DFT-HSE06 predicts that N-decorated O vacancy near the interface of amorphous Al2O3 on amorphous InGaZn4O7 (0.2 Å into the a-InGaZn4O7 from interface 2) (remark: one site in one model; shallow levels aren't counted; includes a wider rearrangement of the stack) has an energetically favored charge state with the Fermi level at the top of the valence band of amorphous InGaZn4O7 of 3 e and a thermodynamically stable charge state for E_F at the a-InGaZn4O7 CBM of -1 e.